Crystal & Case & Method & Shortest Zr-B distance [Å] & Deformation energy of the sheet [eV] \\
\hline
single Zr atom on suspended h-BN monolayer with a tetravacancy centred on one N whose 6 edge atoms are each terminated by one H & transition state for permeation through the layer & r²SCAN+rVV10 & 2.65 & 1.56 \\